Relaxed structures from a DFT study of interstitial H at the Sb core of the 30° Shockley partial in AlSb (F-43m)

They can include metastable forms and reference structures, such as a clean host or a free molecule. Learned potentials proposed many of the starting structures, and made any amorphous part.

The defect in the dipole's cell (Al288HSb288, charge -3), relaxed in r2SCAN:
577
Lattice="23.3494 -21.4254 1.0394 22.1577 21.4254 -0.9375 0 0 17.4789" pbc="T T T"
Sb 13.616 10.243 -0.396
Al 16.155 11.127 -0.261
Al 31.307 11.178 -0.333
Sb 18.733 6.678 -0.211
Sb 26.32 6.677 -0.179
Al 21.259 7.563 -0.176
Al 28.833 7.574 -0.238
Sb 21.237 10.238 -0.189
Sb 28.804 10.244 -0.242
Al 23.762 11.131 -0.183
Sb 16.183 13.81 -0.231
Al 18.723 14.696 -0.152
Al 26.291 14.709 -0.179
Al 18.79 4 -0.141
Al 26.39 4.004 -0.119
Sb 23.769 13.805 -0.143
Sb 18.786 17.372 -0.058
Sb 26.328 17.378 -0.09
Al 24.012 0.435 0.033
Al 21.326 18.279 -0.028
Sb 13.982 -0.466 0.096
Al 14.095 -3.133 0.258
Al 29.27 -3.12 0.253
Sb 31.914 -7.569 0.426
Al 11.664 -6.718 0.443
Sb 11.623 -4.073 0.433
Sb 34.464 -3.911 0.417
Al 34.445 -6.618 0.526
Sb 9.146 -7.596 0.643
Al 6.689 -3.125 0.795
Al 37.024 -3.066 0.913
Sb 6.769 -0.455 1.05
Al 4.308 0.457 1.039
Sb 44.856 -0.465 1.188
Al 42.372 0.448 1.244
Sb 4.628 3.126 1.34
Sb 37.188 -0.405 1.369
Al 7.221 3.953 1.454
Sb 7.255 6.652 1.528
Al 37.58 4.083 1.617
Sb 37.624 6.744 1.652
Al 9.803 7.526 1.708
Sb 12.436 3.04 1.847
Sb 35.072 3.263 1.809
Al 32.591 7.635 1.801
Sb 32.574 10.292 1.824
Al 12.346 11.164 1.764
Sb 10.252 -0.593 1.938
Sb 14.912 6.669 1.871
Sb 30.1 6.687 1.937
Sb 17.433 10.242 1.937
Al 14.95 3.981 1.955
Al 30.161 4.011 2.003
Sb 22.534 6.673 2.016
Al 17.444 7.56 1.96
Al 25.053 7.564 2.007
Sb 25.023 10.236 1.997
Al 19.966 11.129 1.994
Al 27.541 11.133 1.952
Sb 19.983 13.807 2.034
Sb 27.536 13.8 1.99
Sb 32.739 -0.453 2.119
Sb 20.083 3.113 2.063
Sb 27.657 3.11 2.069
Al 22.6 3.999 2.078
Al 22.514 14.702 2.052
Sb 22.566 17.377 2.147
Al 25.097 18.287 2.119
Sb 17.737 -0.452 2.221
Sb 25.306 -0.461 2.217
Al 20.235 0.441 2.211
Al 27.814 0.437 2.181
Al 12.649 0.371 2.259
Sb 20.397 -18.297 2.401
Al 22.924 -17.396 2.371
Sb 22.998 -14.718 2.448
Al 22.995 -6.691 2.446
Sb 15.366 -4.024 2.445
Sb 22.933 -4.017 2.368
Al 17.863 -3.123 2.372
Al 25.453 -3.133 2.378
Al 17.979 -13.802 2.503
Al 25.531 -13.831 2.467
Sb 25.553 -11.151 2.489
Sb 17.982 -11.133 2.523
Al 28.091 -10.277 2.546
Al 20.5 -10.248 2.481
Sb 20.475 -7.576 2.455
Sb 28.078 -7.594 2.506
Al 15.42 -6.69 2.515
Sb 30.566 -4.016 2.481
Al 33.09 -3.078 2.533
Al 12.939 -10.263 2.633
Sb 12.918 -7.606 2.62
Al 30.609 -6.696 2.586
Al 10.385 -3.118 2.622
Al 35.051 0.723 2.618
Sb 33.171 -11.194 2.697
Sb 35.716 -7.56 2.744
Al 7.89 -6.717 2.852
Sb 7.904 -4.067 2.941
Al 38.265 -6.703 2.983
Sb 38.322 -4.023 3.074
Al 40.886 -3.146 3.176
Sb 3.069 -0.454 3.225
Al 8.19 0.37 3.246
Al 0.583 0.451 3.302
Sb 41.134 -0.476 3.412
Al 38.643 0.399 3.51
Sb 8.497 3.046 3.656
Sb 38.801 3.1 3.751
Al 36.368 7.634 3.85
Sb 11.078 6.603 3.928
Al 11.075 3.889 3.959
Al 33.87 4.19 4.004
Sb 33.832 6.829 3.993
Al 13.608 7.543 4.03
Sb 13.615 10.244 3.974
Al 31.315 11.155 4.034
Al 28.837 7.577 4.128
Sb 28.803 10.245 4.126
Al 16.153 11.133 4.111
Sb 16.176 13.819 4.142
Sb 16.269 3.107 4.172
Sb 31.429 3.112 4.175
Al 18.792 3.998 4.23
Al 26.387 4 4.247
Sb 18.732 6.676 4.158
Sb 26.324 6.674 4.189
Al 21.258 7.561 4.194
Sb 21.237 10.237 4.18
Al 23.762 11.131 4.186
Sb 23.771 13.805 4.226
Al 18.718 14.699 4.222
Al 26.295 14.706 4.192
Al 31.522 0.415 4.328
Sb 23.878 3.107 4.273
Sb 18.775 17.376 4.324
Sb 26.335 17.377 4.281
Al 21.317 18.281 4.347
Sb 21.525 -0.453 4.401
Sb 29.025 -0.462 4.409
Al 16.457 0.434 4.391
Al 24.03 0.435 4.389
Sb 24.17 -18.294 4.549
Al 21.653 -3.125 4.539
Sb 13.971 -0.478 4.459
Al 19.147 -17.401 4.602
Al 26.72 -17.402 4.568
Al 21.741 -13.827 4.64
Sb 24.266 -7.586 4.64
Al 19.205 -6.685 4.636
Sb 19.145 -4.014 4.56
Sb 26.736 -4.03 4.587
Al 14.099 -3.147 4.637
Al 29.258 -3.125 4.63
Sb 19.219 -14.721 4.672
Sb 26.792 -14.72 4.654
Al 29.343 -13.858 4.74
Sb 29.369 -11.165 4.746
Sb 21.758 -11.149 4.663
Al 24.284 -10.263 4.67
Al 16.721 -10.243 4.715
Sb 16.694 -7.577 4.692
Al 26.795 -6.707 4.676
Sb 14.209 -11.135 4.802
Sb 31.918 -7.568 4.795
Al 11.658 -6.727 4.817
Sb 11.616 -4.075 4.799
Sb 34.48 -3.911 4.782
Al 31.907 -10.268 4.858
Al 34.451 -6.619 4.893
Sb 9.144 -7.613 5.011
H 10.055 -0.625 5.14
Al 6.699 -3.13 5.162
Al 35.106 0.724 5.233
Al 37.062 -3.101 5.262
Sb 6.827 -0.456 5.403
Al 4.354 0.455 5.413
Sb 44.82 -0.461 5.574
Al 42.324 0.446 5.646
Sb 37.414 -0.473 5.719
Sb 4.634 3.126 5.711
Al 7.219 3.961 5.826
Sb 7.255 6.656 5.899
Al 37.605 4.086 5.95
Sb 37.632 6.746 6.009
Sb 35.114 3.24 6.132
Al 9.804 7.524 6.083
Al 12.345 11.164 6.135
Sb 12.431 3.06 6.221
Sb 14.911 6.67 6.242
Al 32.585 7.644 6.207
Sb 32.572 10.298 6.214
Al 14.959 3.985 6.327
Al 30.151 4.016 6.341
Sb 30.094 6.691 6.307
Al 17.444 7.559 6.329
Sb 17.433 10.24 6.304
Al 27.54 11.125 6.324
Sb 20.086 3.113 6.432
Sb 27.649 3.11 6.438
Al 22.603 3.998 6.448
Sb 22.535 6.672 6.385
Al 25.054 7.562 6.374
Sb 25.021 10.233 6.367
Al 19.967 11.126 6.363
Sb 19.986 13.802 6.401
Sb 27.529 13.791 6.365
Al 22.516 14.7 6.421
Sb 32.956 -0.392 6.473
Sb 22.571 17.374 6.511
Al 25.101 18.285 6.489
Sb 17.757 -0.454 6.582
Sb 25.278 -0.465 6.599
Al 20.253 0.441 6.572
Al 27.773 0.436 6.577
Al 22.918 -17.398 6.745
Sb 22.929 -4.019 6.738
Al 17.874 -3.125 6.738
Al 25.447 -3.136 6.75
Al 12.781 0.423 6.663
Sb 20.387 -18.298 6.775
Sb 22.996 -14.718 6.82
Al 25.53 -13.83 6.839
Al 20.5 -10.248 6.85
Sb 20.474 -7.576 6.824
Al 22.992 -6.692 6.816
Sb 15.379 -4.032 6.814
Sb 30.59 -3.994 6.845
Sb 10.368 -0.669 6.842
Al 17.984 -13.8 6.868
Sb 17.983 -11.131 6.892
Sb 25.556 -11.149 6.86
Al 28.094 -10.273 6.919
Sb 28.088 -7.587 6.876
Al 15.427 -6.699 6.883
Al 33.121 -3.043 6.89
Al 12.942 -10.273 7.001
Sb 12.926 -7.619 6.984
Al 30.621 -6.68 6.953
Sb 33.171 -11.196 7.068
Sb 35.712 -7.56 7.117
Al 10.414 -3.314 7.069
Al 7.884 -6.738 7.223
Sb 7.88 -4.087 7.323
Al 38.258 -6.7 7.364
Sb 38.303 -4.017 7.47
Al 40.864 -3.135 7.556
Sb 3.087 -0.458 7.58
Al 8.076 0.391 7.689
Al 0.607 0.452 7.651
Sb 41.041 -0.457 7.821
Al 38.542 0.478 7.963
Sb 8.496 3.05 8.029
Sb 38.782 3.153 8.134
Al 36.371 7.611 8.216
Al 33.867 4.063 8.348
Sb 11.076 6.595 8.301
Sb 13.614 10.24 8.344
Al 11.083 3.878 8.361
Sb 33.857 6.732 8.352
Al 13.606 7.54 8.404
Al 31.306 11.171 8.409
Sb 16.275 3.109 8.545
Sb 31.392 3.136 8.534
Sb 18.734 6.68 8.528
Al 28.833 7.57 8.502
Sb 28.802 10.24 8.499
Al 16.154 11.125 8.479
Sb 16.182 13.809 8.508
Al 31.603 0.473 8.616
Sb 23.88 3.107 8.645
Al 18.795 4.002 8.599
Al 26.39 4.003 8.62
Sb 26.319 6.676 8.561
Al 21.261 7.563 8.564
Sb 21.237 10.239 8.551
Al 23.762 11.131 8.557
Sb 23.769 13.805 8.599
Al 18.722 14.695 8.587
Al 26.292 14.708 8.566
Sb 29.096 -0.453 8.744
Sb 18.784 17.371 8.68
Sb 26.332 17.377 8.654
Al 21.324 18.278 8.711
Sb 21.515 -0.455 8.778
Al 16.503 0.438 8.76
Al 24.016 0.434 8.769
Sb 24.176 -18.294 8.917
Al 26.726 -17.404 8.943
Sb 19.143 -4.018 8.932
Al 21.651 -3.127 8.91
Sb 14.032 -0.47 8.86
Al 19.146 -17.393 8.978
Sb 19.216 -14.714 9.044
Sb 26.794 -14.723 9.024
Al 21.739 -13.824 9.011
Sb 21.759 -11.146 9.033
Al 24.285 -10.259 9.039
Sb 24.269 -7.582 9.009
Al 19.202 -6.689 9.007
Al 26.799 -6.701 9.044
Sb 26.744 -4.022 8.954
Al 14.116 -3.147 8.998
Al 29.27 -3.121 8.993
Al 29.347 -13.866 9.119
Sb 29.369 -11.172 9.119
Al 16.716 -10.252 9.086
Sb 16.692 -7.584 9.065
Sb 14.205 -11.153 9.172
Al 31.905 -10.27 9.228
Sb 31.914 -7.569 9.166
Al 11.682 -6.779 9.2
Sb 11.667 -4.145 9.233
Sb 34.463 -3.912 9.157
Al 34.445 -6.618 9.266
Sb 9.146 -7.604 9.388
Al 6.692 -3.116 9.551
Al 37.024 -3.066 9.652
Al 4.327 0.443 9.797
Sb 6.798 -0.456 9.861
Sb 44.854 -0.465 9.92
Al 42.371 0.449 9.978
Sb 37.187 -0.404 10.107
Sb 4.631 3.116 10.086
Al 7.226 3.93 10.224
Sb 7.258 6.634 10.276
Al 37.579 4.084 10.356
Sb 37.623 6.745 10.392
Sb 35.071 3.262 10.549
Al 9.803 7.521 10.455
Al 32.591 7.632 10.541
Al 12.345 11.162 10.504
Sb 10.297 -0.631 10.637
Sb 12.439 3.028 10.599
Sb 14.912 6.665 10.612
Sb 32.575 10.288 10.566
Al 14.951 3.977 10.699
Al 30.161 4.01 10.743
Sb 30.099 6.685 10.678
Al 17.443 7.559 10.7
Al 25.054 7.565 10.746
Sb 17.432 10.241 10.677
Sb 25.024 10.237 10.737
Al 19.965 11.128 10.734
Al 27.542 11.134 10.693
Sb 27.539 13.8 10.733
Sb 20.086 3.115 10.803
Sb 27.657 3.109 10.809
Al 22.602 4 10.817
Sb 22.535 6.675 10.756
Sb 19.981 13.805 10.774
Al 22.512 14.701 10.793
Sb 32.739 -0.453 10.858
Al 27.813 0.436 10.92
Sb 22.562 17.375 10.885
Al 25.092 18.285 10.861
Sb 17.762 -0.453 10.966
Sb 25.305 -0.461 10.957
Al 12.678 0.356 11.02
Al 20.253 0.443 10.951
Sb 20.396 -18.297 11.14
Al 22.924 -17.396 11.112
Sb 22.933 -4.017 11.108
Al 17.875 -3.126 11.112
Al 25.452 -3.133 11.118
Sb 22.997 -14.718 11.188
Al 17.978 -13.802 11.243
Al 25.531 -13.832 11.208
Sb 25.553 -11.152 11.229
Al 20.499 -10.248 11.22
Sb 20.474 -7.575 11.195
Sb 28.078 -7.595 11.246
Al 22.994 -6.691 11.185
Sb 15.38 -4.028 11.189
Sb 30.565 -4.016 11.22
Sb 17.981 -11.133 11.264
Al 28.091 -10.278 11.289
Al 15.428 -6.695 11.254
Al 30.608 -6.696 11.326
Al 33.09 -3.078 11.272
Sb 33.17 -11.197 11.437
Al 12.947 -10.287 11.377
Sb 12.937 -7.638 11.375
Al 10.409 -3.139 11.395
Al 35.051 0.723 11.357
Sb 35.715 -7.561 11.483
Al 7.894 -6.713 11.599
Al 38.264 -6.704 11.722
Sb 7.911 -4.064 11.693
Sb 38.321 -4.023 11.812
Al 40.885 -3.146 11.915
Sb 3.049 -0.458 11.961
Al 0.57 0.452 12.036
Sb 41.133 -0.475 12.148
Al 8.323 0.302 12.119
Al 38.642 0.399 12.248
Sb 8.525 3.01 12.413
Sb 38.8 3.1 12.49
Al 36.369 7.63 12.595
Al 11.087 3.884 12.722
Al 33.87 4.189 12.744
Sb 11.083 6.6 12.669
Sb 33.832 6.827 12.734
Sb 13.616 10.244 12.714
Al 13.609 7.544 12.772
Al 31.316 11.158 12.775
Sb 16.273 3.107 12.914
Sb 31.429 3.112 12.915
Sb 18.733 6.677 12.898
Sb 26.324 6.675 12.929
Al 21.259 7.562 12.934
Al 28.837 7.578 12.868
Sb 21.237 10.238 12.92
Sb 28.805 10.246 12.866
Al 16.153 11.133 12.85
Al 23.762 11.131 12.926
Sb 16.175 13.819 12.882
Al 26.293 14.708 12.933
Sb 23.878 3.108 13.013
Al 18.792 4 12.969
Al 26.387 4.001 12.988
Sb 23.77 13.804 12.966
Al 18.717 14.699 12.962
Sb 26.334 17.376 13.019
Sb 21.527 -0.452 13.148
Sb 29.024 -0.461 13.149
Al 16.473 0.435 13.128
Al 24.031 0.435 13.131
Al 31.521 0.415 13.068
Sb 18.773 17.376 13.063
Al 21.314 18.281 13.086
Sb 14 -0.471 13.214
Sb 24.17 -18.295 13.289
Al 19.146 -17.4 13.341
Al 26.722 -17.405 13.313
Sb 19.147 -4.014 13.305
Sb 26.735 -4.029 13.327
Al 21.655 -3.124 13.28
Sb 19.218 -14.72 13.412
Sb 26.792 -14.723 13.393
Al 21.739 -13.826 13.379
Sb 21.757 -11.148 13.403
Al 24.283 -10.262 13.409
Sb 16.695 -7.575 13.437
Sb 24.264 -7.585 13.38
Al 19.206 -6.685 13.378
Al 26.794 -6.705 13.415
Al 14.101 -3.14 13.371
Al 29.257 -3.125 13.37
Al 29.347 -13.868 13.487
Sb 29.37 -11.172 13.486
Al 16.721 -10.242 13.457
Sb 31.918 -7.569 13.534
Sb 34.48 -3.911 13.522
Sb 14.212 -11.141 13.553
Al 31.907 -10.27 13.598
Al 11.67 -6.736 13.557
Al 34.45 -6.62 13.633
Sb 11.635 -4.093 13.559
Sb 9.151 -7.612 13.754
Al 6.693 -3.115 13.911
Al 37.062 -3.101 14.001
Al 35.107 0.723 13.973
Al 4.333 0.452 14.145
Sb 6.795 -0.454 14.189
Sb 44.812 -0.461 14.311
Al 42.319 0.446 14.384
Sb 37.416 -0.473 14.458
Sb 4.637 3.121 14.451
Al 7.236 3.929 14.578
Sb 7.26 6.634 14.64
Al 37.606 4.085 14.692
Sb 37.633 6.745 14.754
Al 9.804 7.522 14.82
Sb 35.115 3.239 14.872
Al 32.585 7.645 14.947
Al 12.344 11.163 14.874
Sb 10.254 -0.594 14.987
Sb 12.438 3.033 14.963
Sb 14.912 6.667 14.98
Sb 30.094 6.691 15.047
Sb 17.433 10.24 15.043
Sb 32.573 10.299 14.954
Al 14.948 3.978 15.067
Al 30.151 4.017 15.081
Sb 22.536 6.674 15.125
Al 17.443 7.559 15.068
Al 25.055 7.565 15.114
Sb 25.024 10.237 15.106
Al 19.966 11.126 15.102
Al 27.543 11.135 15.063
Sb 19.985 13.802 15.14
Sb 27.539 13.802 15.101
Sb 32.957 -0.392 15.213
Sb 20.086 3.114 15.173
Sb 27.649 3.111 15.178
Al 22.603 3.999 15.188
Al 22.515 14.7 15.159
Sb 22.567 17.373 15.25
Al 25.096 18.286 15.223
Sb 17.753 -0.451 15.33
Sb 25.277 -0.464 15.342
Al 20.249 0.442 15.317
Al 27.773 0.437 15.318
Al 12.653 0.358 15.371
Sb 20.384 -18.298 15.513
Al 22.915 -17.397 15.483
Sb 22.928 -4.019 15.48
Al 17.869 -3.123 15.481
Al 25.446 -3.135 15.49
Sb 22.995 -14.718 15.558
Al 17.984 -13.799 15.609
Al 25.529 -13.829 15.577
Sb 17.983 -11.13 15.633
Sb 25.555 -11.148 15.597
Al 20.5 -10.247 15.591
Sb 20.473 -7.575 15.566
Sb 28.088 -7.586 15.614
Al 15.424 -6.69 15.625
Al 22.992 -6.692 15.557
Sb 15.375 -4.024 15.557
Sb 30.591 -3.994 15.585
Al 33.121 -3.043 15.63
Al 12.942 -10.267 15.748
Al 28.094 -10.271 15.655
Sb 12.926 -7.613 15.734
Al 30.621 -6.68 15.692
Al 10.395 -3.108 15.738
Sb 33.171 -11.197 15.807
Sb 35.712 -7.56 15.856
Al 7.894 -6.71 15.959
Al 38.258 -6.7 16.103
Sb 7.909 -4.061 16.054
Sb 38.303 -4.017 16.21
Al 40.864 -3.135 16.296
Sb 3.065 -0.456 16.314
Al 8.262 0.321 16.439
Al 0.591 0.454 16.391
Sb 41.043 -0.457 16.564
Al 38.544 0.477 16.704
Sb 8.512 3.02 16.781
Sb 38.783 3.151 16.874
Sb 11.08 6.599 17.037
Al 36.371 7.615 16.959
Al 11.079 3.883 17.081
Al 33.868 4.064 17.087
Sb 33.857 6.733 17.092
Al 13.607 7.543 17.14
Sb 16.271 3.108 17.282
Sb 31.392 3.137 17.274
Al 31.604 0.473 17.355
Sb 23.88 3.108 17.385
Sb 21.511 -0.454 17.522
Sb 29.097 -0.452 17.484
Al 16.461 0.435 17.493
Sb 24.174 -18.293 17.654
Al 19.146 -17.393 17.718
Al 26.724 -17.401 17.674
Sb 24.27 -7.582 17.748
Al 19.2 -6.687 17.748
Sb 19.139 -4.015 17.675
Sb 26.744 -4.022 17.693
Al 21.648 -3.126 17.652
Sb 19.217 -14.714 17.783
Sb 26.793 -14.72 17.76
Al 29.346 -13.863 17.846
Al 21.74 -13.824 17.75
Sb 21.76 -11.146 17.773
Al 24.286 -10.259 17.778
Al 16.716 -10.248 17.826
Sb 16.689 -7.58 17.806
Al 26.799 -6.7 17.782
Sb 29.369 -11.169 17.853
Sb 14.204 -11.148 17.917
Al 31.906 -10.269 17.965
